formula & space group & system & method & remark & result & measured \\
\hline
trigonal Mg$_2$CdO$_3$ & P3m1, #156 & - & MACE-MPA-0 (machine-learned potential) & - & mean atomic volume 14 Å³/atom & - \\
GaSe & - & nanosheet & PBE & - & ionization potential 5.8 eV & - \\
orthorhombic Nb$_2$O$_5$ & Pmmn, #59 & - & RPBE & doubtful: it includes the strain energy of another functional's geometry & formation energy -2.5 eV atom⁻¹ & Nb2O5 (phase not stated): formation enthalpy = -1945.4 kJ/mol, or -2.8805 eV/atom \\
Sn3Ge3N8 & R-3m & - & r2SCAN & - & directionally averaged hole effective mass (harmonic mean) 0.697 m₀ & - \\